Computed values

| formula | symmetry | system | functional | remark | result |
|---|---|---|---|---|---|
| ScHfCuGa | F-43m, cubic | - | r²SCAN | doubtful | DOS within ~0.4 eV of EF 0.569 states/eV per atom |
| Co2Sb3 | R-3c | neutral Sb interstitial, 30-atom cell, Co-rich | r²SCAN | - | formation energy E_f 2.86 eV |
| NiAu2CuSn2 | Immm, orthorhombic | (001)-oriented surface, 12.7 Å film | SCAN+rVV10 | doubtful: it includes the strain energy of another functional's geometry | surface formation energy 1.05 J/m^2 |
| MgSbSe2Br | - | (110) surface slab, about 11 Å thick (on the ordered crystal's own axes), with I for the outermost Br | r²SCAN | - | E_vac − E_CBM 4.18 eV |
| La2Pd2In | P4/mbm | - | MACE-MPA-0 (machine-learned potential) | - | enthalpy of formation -0.85 eV per atom |
| Y5Au4Al | P4/mmm, tetragonal | (101)-oriented surface, 3.5 Å film | r²SCAN | - | mean nearest-neighbour (NN) spacing 2.798 Å; film thickness (nucleus to nucleus) 3.389 Å; shortest nearest-neighbor distance 2.683 Å |
| Ga5AlP5As | P1, triclinic | N-for-P substitution (site 4 of 5), 1 in 10 | r²SCAN | - | a 3.824 Å; unit-cell parameter b 6.733 Å; c lattice constant 10.10 Å; average of the 4 shortest interatomic distances from the doping site 2.046 Å; relative variation of the volume per atom -4.016 % |
| RbK2P | Fm-3m, cubic | - | PBEsol | - | modulus of rigidity (Hill average) 9.06 GPa; Hill-averaged Young's modulus 23.03 GPa; second-order elastic constant C11 23.25 GPa; second-order elastic constant C12 13.54 GPa; second-order elastic constant C44 13.73 GPa |